DFT results

Formula, Space group, Case, Functional, Distance from F to its nearest atom (at the core) [Å], Löwdin charge of F (at the core) [e], Distance of its best site from the core's centre [Å], Excess Voronoi volume of its best site in the clean core [%]
niobium metal, Im-3m, "F interstitial at the 1/2⟨111⟩ 71° mixed dislocation, Burgers vector b = 1/2⟨111⟩, ξ = ⟨111⟩, glide on (110), linear defect density of 1 per 8.5 Å", PBEsol, 2.15, -0.38, 1.9, 4.2